Calculated properties

| Compound | Symmetry | System | Theory | Remark | Surface energy σ [J/m²] |
|---|---|---|---|---|---|
| In$_{2}$AlSb$_{3}$(0 1 0) surface | Cm | slab thickness = 11.5 Å | HSE12s+SOC | doubtful: it includes the strain energy of another functional's geometry | 0.32 |
| TiNb$_{3}$C$_{2}$P$_{2}$(11-20) surface | P3m1 | slab thickness = 6.5 Å | HSE12s | doubtful: it includes the strain energy of another functional's geometry | 2.76 |
| ScAlGe(1 0 0) surface | P4/nmm | slab thickness = 15.4 Å | r²SCAN+SOC | - | 1.23 |
| NbPd4 | I4/m | (100) surface, 6.2 Å film | r2SCAN | - | 2.20 |